Calculations on a gallium–hydrogen defect pair (Ga_Mg–H_i) in MgO (Fm-3m) (charge -1, spin 1/2, about C3v symmetry, nucleus: Mg with 6 O at 2.01 to 2.12 Å, 4.29 Å from the atom with the most spin, mean of 3 alike) with HSE06 (remark: this charge is never the stable one; the isotropic part lacks core polarization) yield a principal ²⁵Mg hyperfine value (smallest in size) of -6.85 MHz, a principal ²⁵Mg hyperfine value (middle in size) of -6.85 MHz and a principal ²⁵Mg hyperfine value (largest in size) of -8.06 MHz.